Computed values

When BAl2N3 in Cc, No. 9 is calculated with HSE06, the computed band gap is 4.21 eV.

We ran OFR2 on Zn2MgSeTeS in Cm, No. 8 and found that its electron effective mass is 0.15 m_e.

We ran r2SCAN-L on Zn3MgS3Te in P3m1, No. 156 and found that its volume is 22.5 Å³/atom.

We ran r²SCAN on Ti2HfSiO8 in Imm2, No. 44 and found that its electron effective mass is 1.91 m_e.